Simulation summary

[HSE06 on r2SCAN geometries] SiC [F-43m], in biaxial tension in (100), equal strains in the plane, free along its normal (remark: not checked against measurements): ideal biaxial tensile strength (estimated at the r2SCAN strain of maximum stress) = 58.4 GPa